Computed values

crystal; symmetry; functional; net magnetization [μB/atom]
Tl3PO4; P63; hybrid DFT (HSE06); 0.00